Calculations on the band of the bend of CH bonded to two C and O (mixed with the umbrella of CH3 bonded to C; 2 modes per cell) at the reacting site after the step O-SiMe3* + AlMe2(OiPr) → O-AlMe(OiPr)* + SiMe4 (earlier: SiMe3(NMe2) binds at O-H and loses NMe2 as HNMe2) on α-cristobalite SiO₂(101) surface with 4.9 single silanol groups per nm² (1.6 nm² per periodic cell) with r²SCAN+rVV10 (remark: such values missed their lab check in r2SCAN+rVV10; the product may have lower forms) yield a minimum harmonic wavenumber among the band's modes of 1350 cm-1, a harmonic wavenumber of the highest mode in the band of 1378 cm-1, a harmonic frequency ω seen with the IR field perpendicular to the surface plane of 1369 cm-1 and a harmonic vibrational wavenumber for polarisation in the surface plane of 1374 cm-1.
With r²SCAN+rVV10, we obtain for the band of the antisymmetric Ge-H stretch of GeH3 bonded to Ge (mixed with the antisymmetric Ge-H stretch of GeH3 bonded to Si; 2 modes per cell) at the reacting site after the step Ge2H6(g) → GeH3* + GeH3* (at the two atoms of one dimer (bare Si and bare Ge)) on Si(001)-(2×1) surface terminated with hydrogen except at the reaction site (2.4 nm² per periodic cell) (remark: the product may have lower forms) a minimum harmonic wavenumber among the band's modes of 2141 cm-1 and a harmonic wavenumber of the highest mode in the band of 2145 cm-1.